| crystal | system | functional | remark | result |
|---|---|---|---|---|
| reaction MoH(Cp)* → MoH* + (Cp)* on Mo(321) | - | RPBE//rev-vdW-DF2 | this method puts whole depositions too far uphill | reaction energy at infinite separation of the adsorbed species -0.66 eV |
| H-passivated Si(100)-2×1 with each dimer atom bonded to one H | reaction PCl3 → PCl2* + Cl* (opening one of the surface's Si-Si bonds), surface cell area 1.18 nm² | HSE06-D3(BJ)//r²SCAN+rVV10 | not checked against measurements | ΔE$_r$ for forming the adsorbed products from the non-interacting reactants, with the surface annealed -1.15 eV |
| the reaction CHNH* → CH* + NH* on Si-terminated TaSi2(10-12) | - | RPBE//rev-vdW-DF2 | not checked against measurements; the surface itself rearranges | reaction energy at infinite separation of the adsorbed species -1.20 eV |
| a-SiO$_2$ with a surface OH coverage of 4.1 per nm² | reaction Ru(tmm)(CO)3 → Ru(tmm)(CO)2* + CO (Ru(tmm)(CO)3 = tricarbonyl(trimethylenemethane)ruthenium) at a full inhibitor layer of methanesulfonic acid (bound by MeSO3H + OH* → CH3SO3* + H2O; 3.4 per nm²), less one molecule per cell,, surface cell area 1.45 nm² | rev-vdW-DF2//r²SCAN+rVV10 | not checked against measurements; a product has no bond to the surface, and might desorb; one patch of a glass that a learned potential made; the slab has a lower form | reaction energy before product desorption, relative to the separated reactants 1.16 eV; reaction energy between isolated reactants and isolated products 1.40 eV |
| reaction RuO(OH)* → RuO* + OH* on Ru/Si-terminated CsCl-type RuSi(110) | - | r²SCAN+rVV10//rev-vdW-DF2 | this method puts whole depositions too far uphill | reaction energy at infinite separation of the adsorbed species 0.51 eV |
| PF* → F* + P* on Ir(111) | - | r²SCAN+rVV10//rev-vdW-DF2 | not checked against measurements | reaction energy at infinite separation of the adsorbed species 0.65 eV |
| β-Si$_3$N$_4$(0001) with 6.0 × 10¹⁴ NH$_2$/cm² and 6.0 × 10¹⁴ NH/cm² | etch step (*N)2(*NH)SiBr + HF(g) → (*N)2SiBrF···*NH2 (HF adding across the Si-N back bond (to *NH)), cell area 1.50 nm² | HSE06-D3(BJ)//r²SCAN+rVV10 with a ωB97M-V cluster correction | not checked against measurements; other bonds change too; the product isn't quite the equation's | ΔE (separated reactants → product) -0.84 eV |
| the reaction C2H2* → CHC* + H* on Ru(10-15) | - | rev-vdW-DF2 | not checked against measurements | reaction energy at infinite separation of the adsorbed species -0.53 eV |
| a-Al$_2$O$_3$ with a surface OH coverage of 7.2 per nm² | reaction [C4H10O3P]* + Mo(cht)(CO)3 → [C4H10O3P]Mo(cht)(CO)2* + CO (Mo(cht)(CO)3 = tricarbonyl(cycloheptatriene)molybdenum) at a full inhibitor layer of butylphosphonic acid (bound by BuPO3H2 + OH* → PC4H10O3* + H2O; 5.4 per nm²), less one molecule per cell,, surface cell area 1.11 nm² | rev-vdW-DF2//r²SCAN+rVV10 | not checked against measurements; one patch of a glass that a learned potential made; the reference layer relaxed to a lower form; the separated products may be too high; the slab has a lower form | reaction energy between isolated reactants and isolated products 2.02 eV |
| N,N'-dimethylacetamidinate detachment step Al(N(CH$_3$)$_2$)2(Me-amd)(ad) → Al(N(CH$_3$)$_2$)2(ad) + Me-amd(ad) on the Al/Rh-terminated (110) facet of RhAl | Me-amd: N,N'-dimethylacetamidinate | RPBE//rev-vdW-DF2 | this method puts whole depositions too far uphill | reaction energy at infinite separation of the adsorbed species -0.32 eV |
| the reaction AlI* → Al* + I* on Al/Sc-terminated Al3Sc(111) | - | optB88-vdW//rev-vdW-DF2 | this method puts whole depositions too far uphill | reaction energy at infinite separation of the adsorbed species -0.24 eV |
| amorphous hydrogenated silicon carbonitride (a-SiCN:H) containing 39 at.% hydrogen (Si$_{36}$N$_{22}$C$_{28}$H$_{54}$ model) | reaction Si-C + NH3 → Si-NH2 + H-C of one molecule with one Si-C bond, attack at the Si of one SiN1C3 unit, 1.9 Å bond taken as typical, leaving C attached to 1 H and 3 Si at 104°, 110° and 121° to this bond | PBE0-D3(BJ) on r²SCAN+rVV10 geometries | the same calculation in r2SCAN+rVV10 missed its lab check on reaction energies; the glass is a bond-switching model | overall reaction energy from the free gas molecule and guest-free glass to the product (negative if downhill) 1.70 eV |
| bare TiN(100) | reaction iPrOH → C3H7O* + H* (by C-H scission, with the H going to the surface's N; iPrOH = isopropanol), 1.16 nm² cell | r²SCAN+rVV10 | not checked against measurements; its electronic state is in doubt | reaction energy before product desorption, relative to the separated reactants 0.11 eV |
| reaction Hf(N(CH3)2)N* + H* → HfN* + HN(CH3)2* on Hf/N-terminated HfN(100) | - | RPBE//rev-vdW-DF2 | this method puts whole depositions too far uphill; the program warned about an electronic state | reaction energy at infinite separation of the adsorbed species 0.99 eV |
| surface step CHCHCHCHCHCH* + O* → CHCHCHCHCHC* + OH* on the (111) face of rhodium | - | RPBE//rev-vdW-DF2 | not checked against measurements | reaction energy at infinite separation of the adsorbed species 0.18 eV |
| the reaction SiICH3* → SiCH3* + I* on Si-terminated hexagonal MoSi2(10-11) | - | r²SCAN+rVV10//rev-vdW-DF2 | not checked against measurements; the surface itself rearranges | reaction energy at infinite separation of the adsorbed species -0.71 eV |
| C6* chain scission to 2 CCC* over Al-terminated Al$_3$Ti(110) | chain-C6: a chain of bare carbon atoms | r²SCAN+rVV10//rev-vdW-DF2 | not checked against measurements | reaction energy at infinite separation of the adsorbed species -2.04 eV |
| bare C54-TiSi2(001) | reaction HfI4 → HfI3* + I*, 1.57 nm² cell | optB88-vdW//r²SCAN+rVV10 | not checked against measurements; other bonds change too; the slab has a lower form | reaction energy before product desorption, relative to the separated reactants -4.32 eV |
| the reaction CHCHC* → CCHC* + H* on Si-terminated TiSi(210) (axes b < c < a) | - | optB88-vdW//rev-vdW-DF2 | not checked against measurements | reaction energy at infinite separation of the adsorbed species 0.53 eV |
| a-HfO$_2$ with a surface OH coverage of 6.7 per nm² | reaction HfI4 → HfI4* (between the inhibitors) at a full inhibitor layer of (dimethylamino)trimethylsilane (bound by SiMe3(NMe2) + H* → SiC3H9* + C2H7N; 2.5 per nm²), less one molecule per cell,, surface cell area 1.19 nm² | optB88-vdW//r²SCAN+rVV10 | not checked against measurements; one patch of a glass that a learned potential made | reaction energy before product desorption, relative to the separated reactants -1.93 eV |
| OH-terminated amorphous InGaZnO$_4$ (6.9 OH/nm²) | reaction O-GaMe2* + H2O → O-GaMe(OH)* + CH4 (co-reactant's ligand exchange; following O-H* + GaMe3 → O-GaMe2* + CH4; the grafted Ga is bonded to two O of the surface), 1.16 nm² supercell | HSE06-D3(BJ)//r²SCAN+rVV10 | not checked against measurements; one patch of a glass that a learned potential made; other bonds change too | energy of the separated products relative to the separated reactants -0.72 eV; reaction energy from separated reactants to adsorbed products, before desorption -0.97 eV; desorption energy of the gaseous product 0.24 eV |
| surface decomposition of SiH$_2$F* to SiHF* + H* on the Si termination of CoSi$_2$(111) | - | rev-vdW-DF2 | not checked against measurements | reaction energy at infinite separation of the adsorbed species -0.32 eV |
| Ta(110) with 3.3×10¹⁴ F/cm² on its terrace | etch step *TaOF2 + *F → TaOF3(g) (the Ta is an adatom, and takes F from the terrace), 1.23 nm² supercell | RPBE//r²SCAN+rVV10 | not checked against measurements; its electronic state is in doubt | energy change of reaction through to fully separated products 1.94 eV; surface reaction energy before product desorption 0.49 eV; energy change to the adsorbed product in its lowest-energy binding mode found 0.13 eV |
| amorphous hydrogenated silicon carbonitride (a-SiCN:H) containing 21 at.% hydrogen (Si$_{46}$N$_{32}$C$_{26}$H$_{28}$ model) | reaction Si-C + HF → Si-F + H-C of one molecule with one Si-C bond, cleavage of one 1.96 Å bond chosen for a low-lying transition state, between an attacked Si bonded to 1 N and 3 C and a leaving C bonded to 4 Si at 85°, 110° and 132° to the cleaved bond | r²SCAN on r²SCAN+rVV10 geometries | the same calculation in r2SCAN+rVV10 missed its lab check on reaction energies; the glass is a bond-switching model; this glass's gap and easiest reactions may be those of defects | overall reaction energy from the free gas molecule and guest-free glass to the product (negative if downhill) -0.83 eV |